LiSc2O3 (space group Immm), spin-orbit: if heavy | r²SCAN with the coupling to phonons | Sommerfeld coefficient γ (r2SCAN, SOC-corrected where applicable) 5.15 mJ/(mol K²)
NdHf3S6 (space group I41/amd) | r²SCAN | formation energy -1.84 eV/atom
Zn4AlSbTe4 (space group R3m) | G₀W₀@r²SCAN (with r²SCAN's spin-orbit coupling added) | computed min. direct gap (G0W0, incl. SOC) 2.06 eV | computed ΔE_g (direct minus fundamental, SOC-corrected G0W0) 0.00 eV
PbSn3O8 (space group P2), wavelength: 355, thickness: 2000, diameter: 50, bias: 3, gap: HSE06, bands: semilocal | a photodiode's simulation (drift-diffusion, with HSE06's gap and AMSET on r²SCAN's bands) | PD bandwidth 10.63 GHz | QE at 355 nm 100 % | bandwidth-efficiency product 10.63 GHz | photodiode saturation current density 579.0 A/cm²